{"formula": "tetragonal Ge3PdSr", "sg": "I4mm", "case": "neutral Sr vacancy, 25-atom supercell, referenced to the pure elements", "xc": "HSE06", "remark": "doubtful: it includes the strain energy of another functional's geometry", "E_form [eV]": 3.52}
{"formula": "tetragonal AlCu2Ti3", "sg": "P4/mmm", "case": "neutral Al vacancy, 24-atom supercell, referenced to the pure elements", "xc": "TM", "remark": "doubtful: it includes the strain energy of another functional's geometry", "E_form [eV]": 3.61}
{"formula": "cubic Ge6Ir7Y4", "sg": "Im-3m", "case": "neutral Ir-on-Y antisite, 34-atom supercell, referenced to the pure elements", "xc": "PET-OMat-S (machine-learned potential)", "E_form [eV]": 4.34}
{"formula": "monoclinic Cr3Mn3O8", "sg": "C2/m", "case": "neutral Mn vacancy (4-fold site), 28-atom supercell, referenced to the pure elements", "xc": "TM", "remark": "not the ground state; doubtful: it includes the strain energy of another functional's geometry", "E_form [eV]": 1.51}
{"formula": "cubic AuMg2Rh", "sg": "Fm-3m", "case": "neutral Au vacancy, 32-atom supercell, referenced to the pure elements", "xc": "HSE06", "remark": "doubtful: it includes the strain energy of another functional's geometry", "E_form [eV]": 1.37}
{"formula": "monoclinic Cd6SSe4Te", "sg": "Cm", "case": "neutral S-on-Se antisite (site 1 of 4), 36-atom supercell, referenced to the pure elements", "xc": "PBEsol+D3(BJ)", "remark": "doubtful: it includes the strain energy of another functional's geometry", "E_form [eV]": -0.27}
{"formula": "cubic InZr7", "sg": "Fm-3m", "case": "neutral In vacancy, 32-site supercell, μ_In at the In-rich limit", "xc": "LDA", "remark": "doubtful: it includes the strain energy of another functional's geometry", "E_form [eV]": 3.57}
{"formula": "rhombohedral tin sesquiselenide (Sn2Se3)", "sg": "R-3m", "case": "neutral Sn interstitial, 35-site supercell, μ_Sn at the Sn-rich limit", "xc": "HSE06+D3(BJ)", "remark": "doubtful: it includes the strain energy of another functional's geometry", "E_form [eV]": 0.56}
{"formula": "trigonal Cd4S5Te3Zn4", "sg": "P3m1", "case": "neutral Zn vacancy (next to 3 S and 1 Te), 48-atom supercell, referenced to the pure elements", "xc": "MACE-MPA-0 (machine-learned potential)", "E_form [eV]": 2.19}
{"formula": "tetragonal BrClRbTl", "sg": "P4/mmm", "case": "neutral Rb interstitial, 32-atom supercell, referenced to the pure elements", "xc": "HSE06", "remark": "doubtful: it includes the strain energy of another functional's geometry", "E_form [eV]": 0.77}
{"formula": "triclinic As7Ga2In5", "sg": "P1", "case": "neutral Ga-on-In antisite (site 5 of 5), 28-atom supercell, referenced to the pure elements", "xc": "HSE06", "remark": "doubtful: it includes the strain energy of another functional's geometry", "E_form [eV]": -0.15}
{"formula": "orthorhombic Au3Sn3Sr", "sg": "Pmmn", "case": "neutral Au vacancy (6-fold site), 28-atom supercell, referenced to the pure elements", "xc": "PET-OMat-S (machine-learned potential)", "E_form [eV]": 0.70}
{"formula": "rhombohedral potassium tribromide (KBr3)", "sg": "R-3m", "case": "neutral Br vacancy (4-fold site), 32-site supercell, μ_Br at the Br-rich limit", "xc": "r²SCAN+D4", "remark": "doubtful: it includes the strain energy of another functional's geometry", "E_form [eV]": 1.36}
{"formula": "In2GaSb3", "sg": "P3m1", "case": "neutral In-on-Sb antisite (site 4 of 6), 36-atom cell, from the pure elements", "xc": "rMS-RPBEl", "remark": "doubtful: it includes the strain energy of another functional's geometry", "E_form [eV]": 1.26}
{"formula": "orthorhombic GeI3Tl", "sg": "Pnma", "case": "neutral Ge vacancy, 40-atom supercell, referenced to the pure elements", "xc": "PBEsol", "E_form [eV]": 1.87}
{"formula": "tetragonal Ag12GaZn3", "sg": "P4/mmm", "case": "neutral interstitial C, 32-atom supercell, referenced to the pure elements", "xc": "GAM", "remark": "doubtful: it includes the strain energy of another functional's geometry", "E_form [eV]": 4.73}
{"formula": "orthorhombic Ag2BS4Sb", "sg": "Pmn21", "case": "neutral B-on-S antisite (site 1 of 3), 32-atom supercell, referenced to the pure elements", "xc": "r2SCAN", "E_form [eV]": 3.50}
{"formula": "In6GaAlN8", "sg": "Cm", "case": "neutral N vacancy (site 3 of 8), 32-atom cell, from the pure elements", "xc": "r2SCAN", "E_form [eV]": 3.14}
{"formula": "In8P3As5", "sg": "R3m", "case": "neutral P vacancy (site 2 of 3), 48-atom cell, from the pure elements", "xc": "r²SCAN+D4", "remark": "doubtful: it includes the strain energy of another functional's geometry", "E_form [eV]": 2.91}
{"formula": "Y3IrPtAgIn3", "sg": "P3", "case": "neutral Ag-on-In antisite, 27-atom cell, from the pure elements", "xc": "HSE06", "remark": "doubtful: it includes the strain energy of another functional's geometry", "E_form [eV]": 0.81}
{"formula": "HgGa2Se2Te2", "sg": "C2", "case": "neutral Se vacancy, 35-atom cell, from the pure elements", "xc": "PBEsol", "E_form [eV]": 2.08}
{"formula": "Tl2WCl4Br2", "sg": "C2/m", "case": "neutral Br vacancy, 36-atom cell, from the pure elements", "xc": "PET-MAD-S 1.6 (machine-learned potential)", "E_form [eV]": 2.85}
{"formula": "Al4B3P3As4", "sg": "R3m", "case": "neutral P-on-As antisite (site 4 of 4), 56-atom cell, from the pure elements", "xc": "PBEsol", "E_form [eV]": -0.67}
{"formula": "monoclinic CoCu3Ni4", "sg": "P2/m", "case": "neutral Cu vacancy (next to 2 Co, 3 Cu and 7 Ni), 32-atom supercell, referenced to the pure elements", "xc": "HSE06", "remark": "doubtful: it includes the strain energy of another functional's geometry", "E_form [eV]": -0.10}
{"formula": "trigonal Mo3NbSe6Te2", "sg": "P3m1", "case": "neutral Mo vacancy (site 2 of 3), 36-atom supercell, referenced to the pure elements", "xc": "r²SCAN+rVV10", "E_form [eV]": 4.13}
{"formula": "Ca2AgCu3Sn4", "sg": "P-4m2", "case": "neutral Ca vacancy, 30-atom cell, from the pure elements", "xc": "PBEsol", "remark": "doubtful", "E_form [eV]": 3.19}
{"formula": "Ca3Au8Sn3", "sg": "P-1", "case": "neutral Au vacancy (10-fold site), 28-atom cell, from the pure elements", "xc": "LDA", "remark": "doubtful: it includes the strain energy of another functional's geometry", "E_form [eV]": 1.07}
{"formula": "Na2B2Se7", "sg": "P-1", "case": "neutral O interstitial, 44-atom cell, from the pure elements", "xc": "LDA", "remark": "doubtful: it includes the strain energy of another functional's geometry", "E_form [eV]": -1.77}
{"formula": "tetragonal Al3Hf12Zr", "sg": "P4/mmm", "case": "neutral Al-on-Hf antisite (site 4 of 5), 32-atom supercell, referenced to the pure elements", "xc": "MACE-MPA-0 (machine-learned potential)", "E_form [eV]": -0.56}
{"formula": "rhombohedral As2Au3CsRb2", "sg": "R-3m", "case": "neutral As vacancy, 32-atom supercell, referenced to the pure elements", "xc": "r2SCAN", "remark": "doubtful", "E_form [eV]": 2.62}
{"formula": "tetragonal Ir2LaTa2", "sg": "I4/mmm", "case": "neutral La-on-Ta antisite, 25-atom supercell, referenced to the pure elements", "xc": "optB88-vdW", "remark": "doubtful: it includes the strain energy of another functional's geometry", "E_form [eV]": 1.60}
{"formula": "Sc3ZrN4", "sg": "Cmmm", "case": "neutral N vacancy (next to 4 Sc and 2 Zr), 32-atom cell, from the pure elements", "xc": "r2SCAN", "E_form [eV]": 4.52}